DFT results

Calculations on Al on Si's site with added H near the interface of SiO2 on the polar faces of 4H-SiC (3.2 Å into the 4H-SiC from interface 1, the Si face, (0001), of 4H-SiC against SiO2) with r2SCAN meta-GGA (remark: one site in one model; not checked against measurements) yield an energy to release H into an interstitial site 7.0 Å into 4H-SiC, Fermi level at the 4H-SiC valence-band maximum of 1.39 eV, an energy gained by moving H from an interstitial site 7.0 Å into 4H-SiC to the bound site, EF at the gap centre of 4H-SiC of 1.39 eV and a binding energy (positive if bound) relative to interstitial H 7.0 Å into the 4H-SiC, Fermi level at the CBM of 4H-SiC of -1.02 eV.